With DD-PBE0 on HSE06 geometries, we obtain for a pair made of a Ga vacancy defect and O incorporated on the As sublattice (v_Ga–O_As) in zincblende gallium arsenide in F-43m, No. 216 (charge 0, spin 1, about Cs symmetry, nucleus: As with 4 Ga at 2.45 to 2.49 Å, 6.77 Å from the atom with the most spin, mean of 2 alike) (remark: the isotropic part lacks core polarization) an isotropic hyperfine coupling to arsenic-75 of 11.0 MHz and a ⁷⁵As dipolar hyperfine coupling A_dip (A∥ = A_iso + 2A_dip) of 5.25 MHz.